DFT results

With r²SCAN+rVV10, we obtain for CrSeS (P21/m) a partial DOS of Cr 3d states at EF per eV and Cr atom of 0.57, a partial DOS of Se 4p states at EF per eV and Se atom of 0.49 and a partial DOS of S 3p states at EF per eV and S atom of 0.39. With r²SCAN + spin-orbit coupling, we obtain for YZr5Si5O20(PO4) (#21) a spin splitting of the valence band of 0.00 meV and a conduction-band spin splitting of 0.00 meV. With DFT (r2SCAN), we obtain for ScHfZrCu (P4mm) an average volume per atom of 20.3 Å^3/atom. With r²SCAN+U, we obtain for Ca2Mo3O8 (#2) an effective hole mass along a direction 6 degrees from the crystallographic b axis of 1.3 mₑ, a hole effective mass mh* at 6° from [100] of 5.2 mₑ and a m* of holes at 4° from the normal to (001) of 10 mₑ. Calculations on SrNiGe (#12) with DFT (r2SCAN) yield a worst-axis resistivity scaling figure of merit ρ0 × λ of 41.0 ×10⁻¹⁶ Ω m². Calculations on Sr3TcH7 (P63/mmc) with DFT (r2SCAN) yield an in-plane electron effective mass m*ab of 1.1 mₑ and a me* along c of 0.78 mₑ. With DFT (r2SCAN), we obtain for TiIrZn2 (#59) a bulk elastic modulus of 167 GPa. With DFT (r2SCAN), we obtain for Bi2TeO5 (#14) a C44 of 19.1 GPa, a C55 of 26.0 GPa, a C66 of 30.9 GPa, a C15 of 8.2 GPa, a C25 of 19.1 GPa and a C35 of 8.1 GPa.